First-principles data

PdPtTe2Se2 in P2_1/c, (010) slab, 6.5 Å thick film by HSE06 => calculated energy band gap 0.55 eV
MnCl2Br2 in P-1, neutral Mn vacancy, 30-atom cell, from the pure elements by HSE06 (remark: doubtful: it includes the strain energy of another functional's geometry) => defect formation enthalpy ΔHf 3.87 eV
Ni4Pt3Ge4 in P3m1 by r2SCAN+rVV10 => N(E) within ~0.4 eV of EF 0.437 states/eV per atom
ZrTaSeTe3 in P3m1, neutral Te-on-Ta antisite, 24-atom cell by r2SCAN+D3(BJ) => mean radial shift ⟨Δr⟩ of the defect's first neighbours (negative if inward) 0.104 Å, maximum host-atom displacement 0.288 Å
GaRb4I5 in I4 by HSE06 => calculated direct band gap 4.110 eV
Zn4S2SeTe in P3m1, neutral Se-on-S antisite defect (site 2 of 4), 48-atom simulation cell by HSE06 => calculated widest DOS gap near the Fermi level EF 1.282 eV, calculated electronic gap between occupied and empty levels 1.282 eV
Cu4Zn5 in I4/mmm, Hg substituting for Zn (next to 6 Cu and 6 Zn), 1 in 15 by SOGGA (remark: doubtful: it includes the strain energy of another functional's geometry) => substitution energy E_sub 0.64 eV
Al3ZrHf12 in P4/mmm, neutral vacant Hf site (site 1 of 5), vs. pure elements, 32 atoms/cell by PBEsol => defect formation enthalpy ΔHf 2.28 eV
WNiAl in Cmmm by HSE06 => calculated energy band gap 0.00 eV
AgYSrSSe2 in Cmcm by PBEsol => θD from the mean sound velocity 269.6 K
Ir2TiScLa in I-4m2, (100) slab, 8.5 Å thick film by r2SCAN => work function 3.24 eV
AlFeSr2O6 in P4/mmm, substitutional Ge on the Al site, 1 out of 4 by MS0 => largest local magnetic moment (spin contribution) 2.844 μB
ZnScMg2 in P4mm, (110) slab, 17.8 Å thick film by HSEsol => N(E) within ~0.2 eV of EF 0.443 states/eV per atom
AgTa in Pm-3m by r2SCAN (remark: doubtful: two programs disagree under PBEsol) => refractive index n (λ = 589 nm) 2.601, 193 nm extinction coefficient 2.253
GaY3N in Cmcm by MS0 => N(E) within ~0.4 eV of EF 0.643 states/eV per atom
Cu2SrSi2 in I4/mmm, (100) slab, 6.2 Å thick film by HSE06 (remark: doubtful) => N(E) within ~0.2 eV of EF 0.341 states/eV per atom
Mo3S3SeTe2 in Cm, sheet, 1 layer by LDA (remark: doubtful) => EA 3.75 eV
Y2CI2 in P-3m1, sheet, 2-layer-thick film by rVV10 => conduction-band effective mass 0.34 m0
Ga6La in P4/nbm by PBEsol (remark: doubtful) => N(E) within ~0.4 eV of EF 0.174 states/eV per atom
Ca2AlNbO6 in P21/c, (010) surface, 10.8 Å film by HSE06 => calculated energy band gap 4.45 eV
BiSeI in P2_1/m by HSE12 => conduction-band effective mass 0.26 m0
In2Ga2Se3Te in Pm, sheet, 2 layers by rVV10 (remark: doubtful) => EA 4.90 eV
CaCsSbCl6 in P312 by HSE06 => lattice constant a 7.118 Å, lattice constant c 7.679 Å, crystallographic density Dx 2.501 g cm⁻³, average nearest-neighbour interatomic distance 2.773 Å, closest atom–atom distance 2.666 Å
GaTaOCl4 in C2, sheet, 2-layer-thick film by r2SCAN+rVV10 => average nearest-neighbour interatomic distance 2.294 Å, thickness between the outermost atoms 9.219 Å, average interlayer spacing 5.790 Å
Cu4YMg in F-43m, neutral Cu-on-Y antisite defect, 24-atom simulation cell by PBEsol => N(E) within ~0.4 eV of EF 0.470 states/eV per atom
Sc4Y3N7 in R-3m, substitutional Zr on the Y site (site 1 of 2), 1 out of 9 by r2SCAN => calculated widest DOS gap near the Fermi level EF 0.337 eV, calculated electronic gap between occupied and empty levels 0.000 eV
CeRhP in I41md by PBEsol => volume 18.6 Å³/atom
Bi2CuTi4 in I4/mcm, (101) slab, 6.5 Å thick film by MACE-MPA-0 (machine-learned potential) => surface energy 1.26 J/m2
ZnAu2MgBa in I-4m2, (100) slab, 4.3 Å thick film by LDA => N(E) within ~0.2 eV of EF 0.376 states/eV per atom
SnPdBa in P2_13, (001) slab, 10.6 Å thick film by HSE06 (remark: doubtful: it includes the strain energy of another functional's geometry) => surface energy 0.76 J/m2
Zn3Ni2Sr in P6/mmm, substitutional Co on the Ni site, 1 out of 12 by PBEsol => N(E) within ~0.4 eV of EF 0.524 states/eV per atom
MnLiCsTe2 in I-4m2, neutral vacant Mn site, vs. pure elements, 45 atoms/cell by PBEsol (remark: not the ground state) => defect formation enthalpy ΔHf 0.59 eV